Calculated properties

Q: What does r²SCAN give for Pd2Ge in contact with Si (001)?
A: The interface energy E_int is 0.56 J m⁻².

Task: estimate the HSE06 + spin-orbit coupling result for Si0.25Ge0.75/Ge on Si0.25Ge0.75(001).
Answer: conduction-band offset (Ge minus Si0.25Ge0.75) 0.034 eV, valence-band offset (Si0.25Ge0.75 minus Ge) -0.254 eV, calculated E_g(Si0.25Ge0.75) 0.925 eV and calculated E_g(Ge) 0.704 eV

Task: estimate the a dielectric-dependent hybrid + spin-orbit coupling result for PbZr0.25Sn0.75O3/LaScO3 on PbZr0.25Sn0.75O3(001).
Answer: valence-band offset (PbZr0.25Sn0.75O3 minus LaScO3) 0.658 eV, calculated E_g(PbZr0.25Sn0.75O3) 3.789 eV and calculated E_g(LaScO3) 6.131 eV

Task: estimate the r²SCAN result for crystalline MoNb on a-ZrO2 (remark: a learned potential made the glass; this method failed its lab check).
Answer: metal gate effective work function 3.785 eV

Task: estimate the r²SCAN+rVV10 result for Re (0001) in contact with TiO2 (101) (rutile type) (remark: this method failed a lab check: a work of adhesion's change between two substrates).
Answer: work of separation 1.69 J m⁻², W_ad (capped at 2γ_metal) 1.69 J m⁻² and contact angle (CA) 118 degrees

Q: What does a dielectric-dependent hybrid + spin-orbit coupling give for a Ba0.5Pb0.5ZrO3/PbHfO3 heterostructure grown on Ba0.5Pb0.5ZrO3(001)?
A: The valence-band offset (Ba0.5Pb0.5ZrO3 minus PbHfO3) is -0.284 eV, the calculated E_g(Ba0.5Pb0.5ZrO3) is 4.388 eV and the calculated E_g(PbHfO3) is 3.010 eV.

Task: estimate the r²SCAN+rVV10 result for P2_1/c La2SiO5 (100) on top of Fm-3m Cu (110) (remark: an idealized interface; this method failed its lab check).
Answer: inverse interface capacitance (electronic response only) -0.1 m²/F and interface contribution to EOT (frozen ions) 0.0 angstrom

Task: estimate the r²SCAN+rVV10 with HSE06 band edges result for Sn (100) in contact with rock salt-type NaF (001).
Answer: barrier height Φ_Bn 4.10 eV

Task: estimate the a dielectric-dependent hybrid + spin-orbit coupling result for KNbO3/KTaO3 on KTaO3(001).
Answer: valence-band offset (KNbO3 minus KTaO3) 0.210 eV, calculated E_g(KNbO3) 2.902 eV and calculated E_g(KTaO3) 3.775 eV

Q: What does r²SCAN+rVV10 with HSE06 band edges give for a Pbcn Mo2C (101) contact to Fm-3m ZrO2 (111) (remark: this method failed a lab check: a barrier's change between two metals on one substrate)?
A: The barrier height Φ_Bn is 1.39 eV and the barrier height Φ_Bp is 3.61 eV.

Q: What does HSE06 + spin-orbit coupling give for an In0.1875Al0.0625Ga0.75N/GaN heterostructure grown on GaN(10−10) (remark: this method failed a lab check: barrier for holes)?
A: The valence-band offset (In0.1875Al0.0625Ga0.75N minus GaN) is 0.126 eV.

Task: estimate the r²SCAN+rVV10 result for monolayer α-In2Se3 (octahedral In down) contacted by Ru (10-11) (remark: the sheet didn't stay whole).
Answer: unrelaxed work of separation W_sep 3.282 J m⁻², height of the monolayer above the substrate surface 1.775 angstrom, WF of the contact 5.115 eV and vacuum level shift on adding the 2D layer -0.914 eV

Q: What does r²SCAN+rVV10 with HSE06 band edges give for a Fm-3m CoSi2 (110) contact to Pnma SrTa2O6 (001) (remark: this method failed a lab check: a barrier's change between two metals on one substrate)?
A: The barrier height Φ_Bn is 0.57 eV and the barrier height Φ_Bp is 4.23 eV.

Task: estimate the HSE06 + spin-orbit coupling result for an AlAs/In0.5Ga0.5As0.3125P0.6875 heterostructure grown on AlAs(001).
Answer: conduction-band offset (In0.5Ga0.5As0.3125P0.6875 minus AlAs) -0.114 eV, valence-band offset (AlAs minus In0.5Ga0.5As0.3125P0.6875) -0.351 eV, calculated E_g(AlAs) 1.992 eV and calculated E_g(In0.5Ga0.5As0.3125P0.6875) 1.527 eV

Task: estimate the r²SCAN+rVV10 result for Sr (001) in contact with CrB-type YSi (010).
Answer: work of separation 1.11 J m⁻², W_ad (capped at 2γ_metal) 0.84 J m⁻², contact angle (CA) 0 degrees and interfacial spacing d 2.67 angstrom

Q: What does r²SCAN+rVV10 give for P3_121 GeO2 (10-10) on top of Imma MgB7 (011)?
A: The work of separation is 2.85 J m⁻², the shortest interatomic distance across the interface is 1.46 angstrom and the interfacial dipole shift is -0.07 eV.

Q: What does r²SCAN give for crystalline Zr3AlC4 on a-ZrO2 (remark: a learned potential made the glass; this method failed its lab check)?
A: The metal gate effective work function is 3.479 eV.

Task: estimate the r²SCAN+rVV10 result for P6_3/mcm Ti5Si3 (10-10) on top of Cmcm SrSn (010).
Answer: work of separation 1.53 J m⁻², shortest interatomic distance across the interface 2.65 angstrom and contact potential difference (CPD) 1.53 eV

Q: What does r²SCAN give for N substituting for Ge or Si at the Ti5Si3(0001)/Si0.5Ge0.5(111) interface (1.88×10¹⁴ cm⁻²) (remark: another sort of site lies lower; a lone dopant may differ; an idealized interface; this method failed its lab check)?
A: The Schottky barrier height for electrons, φ_Bn is 0.39 eV and the p-type Schottky barrier height is 0.21 eV.

Q: What does r²SCAN+rVV10 give for I4/mmm BaO2 (001) on top of R-3m SnSb2Te4 (0001)?
A: The work of separation is 0.34 J m⁻², the shortest interatomic distance across the interface is 3.37 angstrom and the interfacial dipole shift is -0.25 eV.

Task: estimate the HSE06 + spin-orbit coupling result for a Si0.25Ge0.65625Sn0.09375/Ge heterostructure grown on Ge(001).
Answer: conduction-band offset (Ge minus Si0.25Ge0.65625Sn0.09375) -0.047 eV, valence-band offset (Si0.25Ge0.65625Sn0.09375 minus Ge) -0.028 eV, calculated E_g(Si0.25Ge0.65625Sn0.09375) 0.791 eV and calculated E_g(Ge) 0.716 eV

Task: estimate the r²SCAN+rVV10 result for P63/mmc Co(0001) on P63/mmc CuS(0001).
Answer: work of separation 3.13 J m⁻², shortest interatomic distance across the interface 2.11 angstrom and contact potential difference (CPD) 1.34 eV

Task: estimate the r²SCAN result for NbSn2 in contact with CdSe (0001).
Answer: interface energy E_int 0.36 J m⁻²

Task: estimate the dielectric-dependent PBE0 result for a-Lu0.6Zr0.4O1.03N0.44/GaN (remark: a learned potential made the glass).
Answer: calculated insulator bandgap E_g 3.883 eV